DFT results

Task: estimate the PET-OMat-S (machine-learned potential) result for CaIrCoSi2 (space group I-4m2).
Answer: mean atomic volume 16.1 A^3/atom